Formula	Space group	System	expt.	Theory	Remark	Result
trigonal S4Te2Zr3	P-3m1, no. 164	(0001) plane strained biaxially by -0.5%	-	r2SCAN+rVV10	-	lowest optical phonon at the zone centre (negative if imaginary) 19.48 cm⁻¹
monoclinic CoIr2Ni	C2/m, no. 12	-	-	DFT (PBEsol)	-	lowest optical phonon at the zone centre (negative if imaginary) 114.0 cm⁻¹
rock-salt ZnO	Fm-3m	+1% uniaxial strain along [001]	-	PET-OMat-S (machine-learned potential)	-	lowest optical phonon at the zone centre (negative if imaginary) 175.2 cm⁻¹
tetragonal BaHfN2	I-42d, no. 122	-	-	r2SCAN meta-GGA	-	lowest optical phonon at the zone centre (negative if imaginary) 88.23 cm⁻¹
orthorhombic As2BeSi	Pna2_1, no. 33	-	-	DFT (PBEsol)	-	lowest optical phonon at the zone centre (negative if imaginary) 81.22 cm⁻¹
rhombohedral SZn	R3m, no. 160	lattice fixed to that of ZnSe	unstrained SZn (cubic, F-43m): electronic permittivity = 5.1 (298 K); unstrained SZn (sphalerite, F-43m): refractive index = 2.368 (visible); unstrained SZn (wurtzite, P63mc): size of the birefringence = 0.02	r2SCAN meta-GGA	-	lowest optical phonon at the zone centre (negative if imaginary) 69.53 cm⁻¹; mean electronic relative permittivity 5.473; long-wavelength refractive index (mean over directions) 2.340; birefringence (extraordinary less ordinary index) 0.013
beta-GaS	-	-	-	DFT-LDA	-	lowest optical phonon at the zone centre (negative if imaginary) 25.07 cm⁻¹
monoclinic Ag2Se3Si	P2_1/c, no. 14	-	-	DFT (PBEsol)	-	lowest optical phonon at the zone centre (negative if imaginary) 29.66 cm⁻¹
tetragonal AlHfIr2Y	I-4m2, no. 119	-	-	r2SCAN meta-GGA	-	lowest optical phonon at the zone centre (negative if imaginary) 88.40 cm⁻¹
tetragonal CdPtW	P4/nmm, no. 129	(001) plane strained biaxially by -1.5%	-	HSE06 hybrid DFT	-	lowest optical phonon at the zone centre (negative if imaginary) 33.10 cm⁻¹
rhombohedral Au3Co	R-3m, no. 166	-	-	PET-OMat-S (machine-learned potential)	-	lowest optical phonon at the zone centre (negative if imaginary) 36.67 cm⁻¹
monoclinic Ba2CaNbO6	C2/m, no. 12	-1.5% strain applied along the [100] axis	-	DFT (PBEsol)	-	lowest optical phonon at the zone centre (negative if imaginary) 45.85 cm⁻¹
monoclinic Ga2S3	Cc	-	Ga2S3 (γ, F-43m): electronic permittivity = 5.8 (298 K, infrared reflectivity)	DFT (PBEsol)	-	lowest optical phonon at the zone centre (negative if imaginary) 67.86 cm⁻¹; mean electronic relative permittivity 6.292; long-wavelength refractive index (mean over directions) 2.508
cubic AlPdTiZn	F-43m, no. 216	-	-	HSE06 hybrid DFT	-	lowest optical phonon at the zone centre (negative if imaginary) 118.2 cm⁻¹
monoclinic Ca4ClF7	Pm, no. 6	-	-	DFT (PBEsol)	-	lowest optical phonon at the zone centre (negative if imaginary) 70.04 cm⁻¹; mean electronic relative permittivity 2.431; long-wavelength refractive index (mean over directions) 1.559
trigonal MoN4Ti2V	P3m1, no. 156	lattice fixed to that of Cr2MoVN4	-	MACE-MPA-0 (machine-learned potential)	-	lowest optical phonon at the zone centre (negative if imaginary) 147.3 cm⁻¹
tetragonal As2In4PSb	P-42m, no. 111	-	-	r2SCAN meta-GGA	-	lowest optical phonon at the zone centre (negative if imaginary) 50.98 cm⁻¹; mean lattice thermal conductivity at 300 K 17.11 W/(m K); lattice thermal conductivity across the c axis at 300 K 16.64 W/(m K); mean lattice thermal conductivity at 300 K with a single isotope of each element 17.17 W/(m K)
Y3ZnCu2	P4/mmm	-	-	PET-MAD-S 1.6 (machine-learned potential)	-	lowest optical phonon at the zone centre (negative if imaginary) 61.32 cm⁻¹
TiNBr	R-3m	-	-	optB88-vdW	-	lowest optical phonon at the zone centre (negative if imaginary) 81.30 cm⁻¹
monoclinic Ag2GaInSe2Te2	C2, no. 5	(001) plane strained biaxially by +2%	-	HSE06 hybrid DFT	-	lowest optical phonon at the zone centre (negative if imaginary) 24.53 cm⁻¹
trigonal Au3Ga3S3SeTe2	P31m, no. 157	-	-	rVV10	-	lowest optical phonon at the zone centre (negative if imaginary) 31.73 cm⁻¹
orthorhombic PbSiSn	Imm2, no. 44	-	-	r2SCAN meta-GGA	-	lowest optical phonon at the zone centre (negative if imaginary) 19.36 cm⁻¹
graphite (C)	P6_3/mmc, no. 194	-1% strain applied along the [1-100] axis	-	DFT-LDA	-	lowest optical phonon at the zone centre (negative if imaginary) 45.38 cm⁻¹
D019 Fe3Ga	-	-	-	HISS	doubtful	lowest optical phonon at the zone centre (negative if imaginary) -506.8 cm⁻¹